* potassium molybdenum telluride KMo₃Te₃ (P6₃/m): r2SCAN+rVV10 density 6.38 g/cm³, energy above competing phases -78 meV/atom, cohesive energy 4.35 eV/atom
* strontium lanthanum scandium oxide SrLa₂Sc₂O₇ (I4/mmm): r2SCAN meta-GGA density 5.52 g/cm³, energy above competing phases 42 meV/atom, cohesive energy 6.78 eV/atom